At the r²SCAN level, Ca3YS4 [Cmmm] shows an elastic tensor component C44 of 38.0 GPa, an elastic tensor component C55 of 71.2 GPa and an elastic tensor component C66 of 38.3 GPa.

According to r²SCAN, tetragonal Sc2Ru5AlSi2 [P4/mbm] has an elastic tensor component C11 of 295 GPa, an elastic tensor component C12 of 167 GPa, an elastic tensor component C13 of 124 GPa, an elastic tensor component C33 of 349 GPa, an elastic tensor component C44 of 98.6 GPa and an elastic tensor component C66 of 113 GPa.

At the r2SCAN+U level, tetragonal BaYMn2O5 [P4/mmm] shows an elastic tensor component C11 of 285 GPa, an elastic tensor component C12 of 153 GPa, an elastic tensor component C13 of 61.7 GPa, an elastic tensor component C33 of 180 GPa, an elastic tensor component C44 of 56.9 GPa and an elastic tensor component C66 of 126 GPa.

According to r²SCAN, monoclinic SrCu2(TeO3)2Cl2 [P2_1] has an elastic tensor component C11 of 105 GPa, an elastic tensor component C12 of 31.5 GPa, an elastic tensor component C13 of 28.0 GPa, an elastic tensor component C22 of 66.3 GPa, an elastic tensor component C23 of 43.8 GPa and an elastic tensor component C33 of 84.3 GPa.

At the r²SCAN level, cubic TiPdCuIn [F-43m] shows an elastic tensor component C11 of 161 GPa, an elastic tensor component C12 of 140 GPa and an elastic tensor component C44 of 79.1 GPa.

At the r²SCAN level, Ir4PdB4 [P-1] shows an elastic tensor component C24 of 0.0 GPa, an elastic tensor component C25 of 25.1 GPa, an elastic tensor component C26 of 1.9 GPa, an elastic tensor component C34 of 28.1 GPa, an elastic tensor component C35 of 29.1 GPa and an elastic tensor component C36 of -1.4 GPa.

At the r²SCAN level, HfCr5P3 [P21/m] shows an elastic tensor component C11 of 216 GPa, an elastic tensor component C12 of 53.7 GPa, an elastic tensor component C13 of 54.4 GPa, an elastic tensor component C22 of 219 GPa, an elastic tensor component C23 of 87.0 GPa and an elastic tensor component C33 of 271 GPa.

At the r²SCAN level, tetragonal SrMnIrP2 [I-4m2] shows an elastic tensor component C11 of 144 GPa, an elastic tensor component C12 of 24.5 GPa, an elastic tensor component C13 of 62.5 GPa, an elastic tensor component C33 of 96.5 GPa, an elastic tensor component C44 of 29.4 GPa and an elastic tensor component C66 of 42.0 GPa.